{"formula": "initially bare Cu(110), then modified (added Br: 5.6 per nm²)", "case": "recoil ejection of Br from the surface, kick along the outward normal to the Br atom, which has 2 Br-Cu bonds to the surface and is outermost, 0.72 nm² cell at 0 K, one trajectory after a recoil of 3.989 eV", "xc": "r2SCAN molecular dynamics", "magnetic moment within the Br's atomic spheres (at 17.16 fs) [μB]": 0.00, "magnetic moment within the Br's atomic spheres (at 37.75 fs) [μB]": 0.00, "magnetic moment within the Br's atomic spheres (at 62.96 fs) [μB]": 0.00, "magnetic moment within the Br's atomic spheres (at 88.48 fs) [μB]": 0.25, "magnetic moment within the Br's atomic spheres (at 123.79 fs) [μB]": 0.37}
{"formula": "Br-exchanged hydroxylated monoclinic HfO2(-111) slab with 2.3 terminal and 2.3 bridging OH nm⁻² and 3.1 Br nm⁻² in place of OH", "case": "recoil ejection of Br from the surface, Br sitting 0.29 Å below the top atom, 2-fold coordinated to substrate Hf, one run after a 6.028 eV kick straight out along the normal, lateral cell area 1.31 nm², 0 K", "xc": "r2SCAN molecular dynamics", "magnetic moment within the Br's atomic spheres (at 131.8 fs) [μB]": 0.00}